First-principles data

At the LDA level, the (010) surface of Cd2ZnSTe2 in Cm (4.4 Å film) shows an EA of 3.82 eV.